Computed values

Within DFT-r2SCAN, triclinic Ca5Mo2N7 (P-1, #2) is found to have an elastic constant (C45) of 7.1 GPa, an elastic constant (C46) of 3.0 GPa and an elastic constant (C56) of 1.9 GPa.

monoclinic Y3RhAg (C2/m, #12) was studied in DFT-r2SCAN, where its states at the Fermi level equals 0.79 per eV per atom.

Within r2SCAN+rVV10 shifted to the HSE06 gap, monoclinic C14H14ClNO5 (P21, #4) is found to have an onset of direct absorption at 1 per μm of 4.26 eV, a computed onset above band gap of 1.20 eV, an onset of direct absorption at 10 per μm of 4.47 eV, a direct absorption at 589 nm of 0.00 per μm and an efficiency of an ideal solar cell 0.5 μm thick by direct absorption of 0.5 %.

Within DFT-r2SCAN, monoclinic Y2Ti3Ge4 (P21/c, #14) is found to have a magnetisation of 0.16 T and a spin polarisation at Fermi level of 6 %.

Within r2SCAN+rVV10, monoclinic C14H17NO3 (Cc, #9) is found to have a hole mass (along b) of 1.9 m_e and a hole mass (along a) of 6.8 m_e.

orthorhombic Y11Co4Al9 (Cmmm, #65) was studied in DFT-r2SCAN, where its states at the Fermi level per eV per atom of its element (Y 4d) equals 0.52, its states at the Fermi level per eV per atom of its element (Co 3d) equals 0.66 and its states at the Fermi level per eV per atom of its element (Al 3p) equals 0.29.

Within DFT-r2SCAN, tetragonal MgTi2Ir2 (P4/mbm, #127) is found to have a states at the Fermi level of 0.61 per eV per atom.

Within DFT-HSE06, triclinic C20H28N6O6 (P-1, #2) is found to have a computed least direct gap of 4.16 eV and a computed band gap with spin-orbit coupling of 4.11 eV.

Within DFT-r2SCAN, trigonal TlGeAsO6 (P312, #149) is found to have an energy of formation of -1.38 eV/atom.

La3GeS2 (P-3m1) was studied in r2SCAN+rVV10, where its band centre from the Fermi level (filled shells, Ge 4p) equals -1.05 eV, its electrons per atom (filled shells, S 3p) equals 4.6 and its band centre from the Fermi level (filled shells, S 3p) equals -4.35 eV.

hexagonal Zr3NiPtAuAl3 (P-6, #174) was studied in DFT-r2SCAN, where its resistivity times mean free path along worst axis equals 59.2 ×10⁻¹⁶ Ω m².

rhombohedral Na2MnCl6 (R-3, #148) was studied in r2SCAN+U+rVV10, where its shear modulus equals 10.4 GPa, its Young's modulus equals 26.1 GPa, its Poisson ratio equals 0.26, its density equals 2.55 g/cm³, its hydrostatic bulk modulus equals 17.3 GPa and its universal anisotropy index equals 0.73.

Within r2SCAN+rVV10, triclinic C12H11BrN2O2S (P-1, #2) is found to have a nearest neighbours (H–O) of 0.98 Å, a nearest neighbours (H–N) of 1.03 Å, a nearest neighbours (C–H) of 1.08 Å, a nearest neighbours (C–O) of 1.24 Å, a nearest neighbours (C–N) of 1.33 Å and a nearest neighbours (C–C) of 1.37 Å.

Within DFT-HSE06, orthorhombic RbNp2Cl7 (Cmmm, #65) is found to have a computed band gap of 3.53 eV.

Within DFT-r2SCAN, Ni2Pt (C2/m) is found to have a magnetisation of 0.61 T and a spin polarisation at Fermi level of -74 %.

Within r2SCAN+rVV10, orthorhombic FrFe2S3 (Cmcm, #63) is found to have a computed least direct gap of 1.41 eV and a computed band gap with spin-orbit coupling of 1.38 eV.